First-principles data

Calculations on a Ta₂Se₃(10-1)/Bi₂O₂Se(103) stack with r2SCAN+rVV10 yield a shortest distance across of 1.92 Å and an interface dipole of 0.654 eV. With r2SCAN+rVV10, we obtain for I4/mcm Nb5Si3(110) on P6422 TaSi2(10-11) a work of separation of 4.22 J/m², a shortest distance across of 2.42 Å and a contact potential of -0.960 eV.